First-principles data

Within r2SCAN shifted to the HSE06 gap, BaSnV2O8 in C2/m is found to have a direct optical absorption onset E_onset at 1 μm⁻¹ of 5.12 eV, a calculated offset of the absorption onset above the band gap of 0.28 eV, a direct optical absorption onset E_onset at 10 μm⁻¹ of 5.22 eV, a coefficient of direct absorption for 589 nm light of 0.00 per μm and a limiting efficiency of a 0.5-micrometre-thick solar cell based on the direct absorption spectrum of 0.0 %.